Computed values

trigonal In2AlPAs2 [P3m1, no. 156], (11-20) face, 4.2 Å film / PBEsol+D3 / ionization potential (IP) 5.4 eV
FeB-type TiSi [Pnma, no. 62], Sc substitutional on Ti, 25% Sc / r2SCAN / average DOS within approximately ±0.4 eV of the Fermi level 0.462 states/eV per atom
orthorhombic SnGeSe2 [Pmn2_1, no. 31] / rev-vdW-DF2 / lattice constant a 4.033 Å / cell parameter along the b axis 11.28 Å / unit-cell edge length c 4.452 Å
vacancy-ordered double perovskite Cs2SnCl6, In substitutional on Sn, 1 in 4 / MACE-MPA-0 (machine-learned potential) / substitution energy E_sub 0.4 eV
triclinic SiGe3N4O2 [P1, no. 1] / PBEsol / compression modulus 88 GPa
ScN, film, in (001) orientation,, about 11 Å thick / PBE (remark: doubtful: the gap is so narrow that the bands may be crossed or inverted) / calculated minimum direct energy gap 0.038 eV
monoclinic PdSb2 [C2/c, no. 15], (0 0 1) face, 6.0 Å film / HSE03 (remark: doubtful: the step to a band edge, which was taken from another method's bands, may not hold here) / work function Φ 4.8 eV
ZrPtSn [F-43m] / r2SCAN / calculated minimum direct energy gap 1.887 eV
IrO2, film, in (100) orientation,, about 11 Å thick, with S for the outermost O / PBEsol / work function Φ 5.3 eV
trigonal PbAs2O6 [P-31m, no. 162], Sn substitutional on As, 1 in 6 / PBE / calculated largest eigenvalue gap in the neighborhood of the Fermi level 2.225 eV / calculated HOMO-LUMO energy gap ΔEHL 0.000 eV
orthorhombic CaZn2Si2 [Imm2, no. 44], (1 0 0) face, 4.1 Å film / SevenNet-0 (machine-learned potential) / surface energy γ 0.6 J/m^2
cubic HfW [Pm-3m, no. 221], (1 1 0) face, 14.0 Å film / PBE (remark: doubtful: it includes the strain energy of another functional's geometry) / surface energy γ 2.1 J/m^2